Simulation summary

[transition-state theory on ωB97M-V//r2SCAN+rVV10] OCH3-terminated α-cristobalite SiO2(101) (4.9 OCH3/nm²), reaction OMe* + BuSH → SBu* + MeOH (BuSH = butanethiol), in-plane cell area 1.63 nm², pressure of the gas 10 Pa (remark: r2SCAN+rVV10 missed its lab check on sticking probabilities): log10 of net reaction events per site per second at 150 °C, disregarding competing reactions = -20.1, log10 of net reaction events per site per second at 250 °C, disregarding competing reactions = -16.6, log10 of net reaction events per site per second at 350 °C, disregarding competing reactions = -14.2, log10 of net reaction events per site per second at 450 °C, disregarding competing reactions = -12.4